Calculated properties

r2SCAN+rVV10 gives the reaction Mo(PhEt)2 → C16H19Mo* + H* (by C-H scission; Mo(PhEt)2 = bis(ethylbenzene)molybdenum) at a full inhibitor layer of ethanol (bound by EtOH → C2H5O* + ½ H2; 5.9 per nm²), less one molecule per cell, on bare Mo(110) (1.54 nm² cell) (remark: not checked against measurements; the inhibitors move aside, over an unknown barrier; the reference layer relaxed to a lower form) a reaction energy with the products still adsorbed, referenced to the separated reactants of -0.95 eV.
RPBE//r2SCAN+rVV10 gives the reaction SiHMe3 → SiMe3* + H* (dissociative adsorption) on bare Ru(0001) (1.01 nm² cell) (remark: not checked against measurements) a reaction energy with the separated reactants as the zero of energy, to the product of -0.33 eV.